ordered Sr0.625Ca0.375Te in R-3m, rhombohedral
functional: HSE06
calculated least direct gap: 2.36 eV
calculated band gap with spin-orbit coupling: 2.06 eV
calculated least direct gap with spin-orbit coupling: 2.06 eV

Sr2Au4GaGe3 in P-4m2, tetragonal
functional: r²SCAN
absorption of a small sphere in water (400 to 700 nm): 23 μm²/μm³
absorption of a small sphere in water (700 to 1350 nm): 6.1 μm²/μm³

SrMg4Ni in Pmma, orthorhombic
functional: r²SCAN
elastic constant (C44): 30.8 GPa
elastic constant (C55): 19.8 GPa
elastic constant (C66): 33.3 GPa

Ni7Si2Sb in I4/mmm
functional: r²SCAN
nearest neighbours (Ni–Si): 2.26 Å
nearest neighbours (Ni–Ni): 2.61 Å
nearest neighbours (Ni–Sb): 2.61 Å